compound, symmetry, case, method, result
ScMnPt2, P4/mmm, -1.2% biaxial strain in the (001) plane, DFT (r2SCAN), computed bandgap 0.00 eV
TaCo2, "Fd-3m, No. 227", "uniaxial ε_[111] = -4.5%, ε⊥ = 0", DFT-PBEsol, density of states within about 0.2 eV of the Fermi energy 1.396 states/eV per atom; spin polarization near EF -12.58 %; largest local magnetic moment (spin contribution) 0.341 μB; strain energy 42.26 meV/atom; longitudinal stress in uniaxial tension (+) or compression (−) -25.93 GPa